DFT results

A Be-on-Al substitution (BeAl) in aluminium nitride (charge 0, spin 1/2, about C3v symmetry, nucleus: Al with 4 N at 1.87 to 1.90 Å, 1.89 Å from the atom with the most spin, mean of 3 alike) was studied in DD-PBE0 on HSE06 geometries, where its quadrupole coupling eQVzz/h of ²⁷Al equals 4.95 MHz and its net spin on the atom (in its Voronoi cell) equals -0.002 electrons.